Computed values

SnGeS2 (P21/m), sheet, 1 layer
functional: rev-vdW-DF2
ΔH$_f$: -0.42 eV/atom

Co3NiB2 (Fmm2)
functional: DFT-PBEsol
ΔH$_f$: -0.30 eV/atom

Li$_2$GeO$_3$ (Cmc2$_1$, no. 36)
functional: DFT-PBEsol
ΔH$_f$: -2.05 eV/atom

B$_3$P$_2$N (Cmcm, no. 63), atomically thin sheet, 1 layer
functional: rev-vdW-DF2
ΔH$_f$: -0.23 eV/atom

Ag$_4$AlGa$_3$O$_4$Se$_4$ (R3m, no. 160)
functional: SevenNet-0 (machine-learned potential)
remark: doubtful: it includes the strain energy of another functional's geometry
ΔH$_f$: -0.65 eV/atom

MoGeSi (P2$_1$/m, no. 11)
functional: DFT-PBE
ΔH$_f$: -0.31 eV/atom

Ge$_2$SeTe (P2$_1$/m, no. 11), atomically thin sheet, 1 layer
functional: r2SCAN+rVV10
ΔH$_f$: 0.02 eV/atom

Cd6SSe2Te3 (Cm)
functional: DFT-PBE
ΔH$_f$: -0.52 eV/atom

Ga$_3$FeO$_6$ (R3, no. 146)
functional: DFT-PBE
remark: doubtful: it includes the strain energy of another functional's geometry
ΔH$_f$: -1.60 eV/atom

ScTaO$_4$ (Pc, no. 7)
functional: DFT-PBE
remark: doubtful: it includes the strain energy of another functional's geometry
ΔH$_f$: -3.13 eV/atom

Th2S3-type Ti2O3 (Pnma)
functional: DFT-PBE
ΔH$_f$: -2.87 eV/atom
experiment: Ti2O3 (R-3c): formation enthalpy -1521.6 kJ/mol (298 K)

α-SnO (P4/nmm, no. 129)
functional: SevenNet-0 (machine-learned potential)
remark: doubtful: it includes the strain energy of another functional's geometry
ΔH$_f$: -1.31 eV/atom
experiment: formation enthalpy -280.7 kJ/mol, or -1.455 eV/atom (298 K)